Calculated properties

We ran r²SCAN+rVV10 on MoCl5 adsorbed on a full inhibitor layer of aniline (bound by aniline → C6H6N* + H*; 2.7 per nm²) on pristine NiSi(010) in the Pnma setting, where b is the smallest lattice parameter (1.13 nm² cell) (remark: not checked against measurements; the slab has a lower form) and found that its non-dissociative adsorption energy (negative if bound) is -2.66 eV.
When the (4-1-30) facet of elemental ruthenium (Ru) (P6_3/mmc, No. 194) (unreconstructed, terrace ending in a close pair of planes, vicinal to (10-10), lowest-energy edge termination in PBEsol, whose least coordinated atom is Ru with 7 neighbours) is calculated with GGA-PBEsol (remark: not checked against measurements), the work function is 4.68 eV. In the lab, Ru (hexagonal close packed, P63/mmc) shows a work function of 4.71 eV.